NaCl-type strontium oxide, structure from r2SCAN with the rVV10 vdW correction / r2SCAN meta-GGA (remark: of the electrons alone, at long wavelengths) / refractive index 1.88 / birefringence 0.000; vs measured: refractive index = 1.856 (rock-salt, at 656 nm)
delafossite CuAlO2 (R-3m) / B3LYP (remark: of the electrons alone, at long wavelengths) / refractive index 2.11 / birefringence 0.225
alpha-gallium nitride / r2SCANh (remark: of the electrons alone, at long wavelengths) / refractive index 2.27 / birefringence 0.0318; vs measured: refractive index = 2.33 (hexagonal, at 1240 nm, at 1 eV)
orthorhombic BaHo$_{2}$O$_{5}$Zn (Pnma) / GGA-PBE (remark: of the electrons alone, at long wavelengths) / refractive index 2.13 / birefringence 0.0235
rock-salt RbI (Fm-3m) / B3LYP (remark: of the electrons alone, at long wavelengths) / refractive index 1.59 / birefringence 0.000; vs measured: refractive index = 1.647 (single crystal, at 589 nm, 298 K)
tetragonal BaLa$_{2}$O$_{5}$Zn (I4/mcm) / revPBE (remark: of the electrons alone, at long wavelengths) / refractive index 2.18 / birefringence 0.0238
rock-salt rubidium bromide, structure from r2SCAN with the rVV10 vdW correction / HSE06 hybrid DFT (remark: on the structure from r²SCAN+rVV10, of the electrons alone, at long wavelengths) / refractive index 1.56 / birefringence 0.000; vs measured: refractive index = 1.52 (at 10600 nm)
rhombohedral BiSbSe$_{2}$Te (R3m), structure from r2SCAN with the rVV10 vdW correction / r2SCAN+rVV10 with independent particles and HSE06's gap (remark: at long wavelengths) / refractive index 4.72 / birefringence 0.370